DFT results

With DD-PBE0 on HSE06 geometries, we obtain for a defect pair of a substitutional Hf impurity at the Si site and a substitutional S impurity at the O site in alpha-quartz silica (charge +3, spin 1/2, about C1 symmetry, nucleus: S with 1 O at 1.58 Å and 1 Si at 2.34 Å, part of the defect and with the most spin) (remark: the sign means little, as η is near 1) a CQ(³³S) of 38.4 MHz.
With PBEsol on HSE06 geometries, we obtain for Nb on Hf's site next to S on O's site in monoclinic HfO2 (space group P21/c) (charge 0, spin 1/2, on the O site with 3 Hf at a mean 2.08 Å, about C1 symmetry, nucleus: S with 1 Nb at 2.31 Å and 2 Hf at 2.38 to 2.53 Å, part of the defect, 2.31 Å from the atom with the most spin) (remark: the sign means little, as η is near 1) a CQ(³³S) of -7.64 MHz.